Simulation summary

We ran optB88-vdW on NiAs-type IrSn [P6_3/mmc, #194] and found that its lowest optical phonon at the zone centre (negative if imaginary) is 95.31 cm⁻¹.